DFT results

formula; system; theory; remark; enthalpy of mixing from the two-dimensional end members ZrS2 and ZrSe2 of the same structure type [meV per atom]
Zr2SeS3; isolated sheet; DFT (PBE); doubtful: the cell and its end members may not have kept one structure; 1.300